r2SCAN predicts that Co2FeW (P4/mmm, #123) has a n(W 5d) per atom summed over filled states of 5.0, an EF-referenced center of mass of the occupied W 5d partial DOS of -3.84 eV, a n(Fe 3d) per atom summed over filled states of 6.8, an EF-referenced center of mass of the occupied Fe 3d partial DOS of -2.95 eV, a n(Co 3d) per atom summed over filled states of 7.9 and an EF-referenced center of mass of the occupied Co 3d partial DOS of -2.25 eV.